DFT results

Formula; Space group; System; Method; Result
tetragonal Hg2Mo2Ni3Ir; I4mm; -; SG4; "N(E) within ~0.4 eV of E_F 0.686 states/eV per atom; energy of mixing ΔE_mix (reference states: HgMoIr2 and HgMoNi2, both in space group P4/mmm) 2.703 meV per atom"
stannite-type Cu2ZnGeS4; -; W_Cu, on 1 of 8 sublattice sites; r²SCAN; "lattice constant a 5.331 angstrom; length of lattice vector c 10.73 angstrom; average distance from the dopant site to its 4 nearest neighbors 2.282 angstrom; change in average atomic volume 2.953 %"